Within r2SCAN with HSE06 band edges, a Mg-on-La substitution (Mg_La) in hexagonal lanthanum oxide (dopant-favourable growth limit, (Δμ_Mg, Δμ_La) = (-4.85, -7.53) eV with respect to the elements) (remark: not checked against measurements) is found to have a formation energy with Fermi level at valence band top (charge +1) of 0.88 eV, a formation energy with Fermi level at valence band top (charge -1) of 3.27 eV and a formation energy with Fermi level in mid gap of 0.63 eV.

An Ag-on-As substitution (Ag_As) in monoclinic arsenic telluride (4i lattice site bonded to 6 Te, mean bond length 2.87 Å, best-case growth environment, elemental-referenced chemical potentials of -0.12 eV (Ag) and -0.02 eV (As)) was studied in r2SCAN+rVV10 with HSE06 band edges (remark: not checked against measurements), where its formation energy with Fermi level at valence band top (charge -1) equals 1.07 eV and its formation energy with Fermi level at valence band top (charge -2) equals 1.49 eV.

Within r2SCAN with HSE06 band edges, a B-on-Se substitution (B_Se) in cubic ordered Mg0.25Zn0.75Se (P-43m, No. 215) (ordered alloy, under the most favorable growth conditions for the defect, Δμ_B = -0.01 eV and Δμ_Se = -1.7 eV relative to the elemental phases) (remark: not checked against measurements) is found to have a formation energy with Fermi level at valence band top (charge +3) of 1.82 eV, a formation energy with Fermi level at valence band top (charge +2) of 2.70 eV, a formation energy with Fermi level at valence band top (charge +1) of 3.67 eV, a formation energy with Fermi level at valence band top (charge -1) of 5.70 eV and a formation energy with Fermi level at valence band top (charge -2) of 7.79 eV.

Within r2SCAN with HSE06 band edges, interstitial Pt (Pt_i) in rutile germanium dioxide (P42/mnm, No. 136) (dopant-favourable growth limit, μ_Pt − μ_Pt(elemental) = 0 eV) (remark: a lower state may be missing; not checked against measurements) is found to have a formation energy with Fermi level at valence band top (charge +2) of 2.88 eV, a formation energy with Fermi level at valence band top (charge +1) of 5.80 eV, a formation energy with Fermi level at valence band top (charge 0) of 8.73 eV and a formation energy with Fermi level in mid gap of 6.63 eV.

Interstitial Ta (Ta_i) in α-alumina (R-3c, No. 167) (dopant-favourable growth limit, μ_Ta − μ_Ta(elemental) = 0 eV) was studied in r2SCAN with HSE06 band edges (remark: a lower state may be missing; the guest may have taken a host atom's site; an unsure finite-size correction; not checked against measurements), where its formation energy with Fermi level at valence band top (charge +5) equals -11.34 eV.

Within r2SCAN+rVV10 with HSE06 band edges, interstitial Ar in 2H-MoSe2 (P63/mmc) (in the growth that favours it most, with chemical potentials relative to the elements of 0 eV for Ar) (remark: a lower state may be missing; not converged with the cell's size; not checked against measurements) is found to have a formation energy with Fermi level at valence band top (charge 0) of 3.53 eV and a formation energy with Fermi level in mid gap of 3.53 eV.

In on Ti's site in rutile TiO2 (P42/mnm) (in the growth that favours it most, with chemical potentials relative to the elements of -3.01 eV for In and -7.76 eV for Ti) was studied in r2SCAN with HSE06 band edges (remark: not checked against measurements), where its formation energy with Fermi level at valence band top (charge +1) equals 1.93 eV.

Within HSE06, interstitial W (W_i) in orthorhombic antimony selenide (chemical potentials referenced to the elemental phases) (remark: a lower state may be missing; the guest may have taken a host atom's site; a hybrid suits this metal reservoir poorly; not checked against measurements) is found to have a formation energy with Fermi level at valence band top (charge +2) of 0.39 eV.